DFT results

At the ωB97X-D3(BJ) level, the product complex of the gas-phase silylation Ni(tmeda)Cl2 + SiH4 → Ni(tmeda)(SiH3)Cl + HCl (triplet; tmeda: tetramethylethylenediamine) shows a H-Cl distance (bond that the reaction forms) of 1.31 Å and a H-Cl Mayer bond order (bond that the reaction forms) of 0.88.
According to ωB97X-D3(BJ), the encounter complex in the gas-phase protolytic reaction of CoCl2 with H2O2 yielding Co(OOH)Cl and HCl (spin quartet) has a H-Cl distance (bond that the reaction forms) of 2.27 Å and a H-Cl Mayer bond order (bond that the reaction forms) of 0.10.
According to ωB97X-D3(BJ), the RuCl4·(CH3)3CNH2 adduct preceding gas-phase protolysis to Ru((CH3)3CNH)Cl3 and HCl (2S+1 = 1) (remark: spin-contaminated) has a H-Cl distance (bond that the reaction forms) of 2.65 Å and a H-Cl Mayer bond order (bond that the reaction forms) of 0.00.
At the ωB97X-V level, the first-order saddle point on the gas-phase protolysis pathway from WHCl4 + H2 to WH2Cl3 + HCl (via the spin-doublet route) shows a H-Cl distance (forming bond) of 1.55 Å and a H-Cl Mayer bond order (forming bond) of 0.46.
According to ωB97X-D3(BJ), the silylation channel of the gas-phase NiCl2 + SiHCl3 reaction leading to Ni(SiCl3)Cl + HCl has a H-Cl distance (new bond in the second product) of 1.28 Å and a H-Cl Mayer bond order (new bond in the second product) of 0.99.
At the ωB97X-D3(BJ) level, the first-order saddle point on the gas-phase protolysis pathway from MoOCl3I + HI to MoOCl2I2 + HCl (S = 0 pathway) shows a H-Cl distance (forming bond) of 1.88 Å and a H-Cl Mayer bond order (forming bond) of 0.20.
According to ωB97X-D3(BJ), the transition state of the gas-phase protolysis MoCl4 + PH3 → Mo(PH2)Cl3 + HCl (triplet path) has a H-Cl distance (forming bond) of 1.54 Å and a H-Cl Mayer bond order (forming bond) of 0.48.
At the ωB97X-D3(BJ) level, the reactant complex of the gas-phase silylation CoCl2 + SiH2Cl2 → Co(SiHCl2)Cl + HCl (quartet) shows a H-Cl distance (bond that the reaction forms) of 3.02 Å and a H-Cl Mayer bond order (bond that the reaction forms) of 0.00.
At the ωB97X-D3(BJ) level, the encounter complex in the gas-phase protolytic reaction of Zr(OH)2Cl2 with H2O yielding Zr(OH)3Cl and HCl (2S+1 = 1) shows a H-Cl distance (bond that the reaction forms) of 2.62 Å and a H-Cl Mayer bond order (bond that the reaction forms) of 0.02.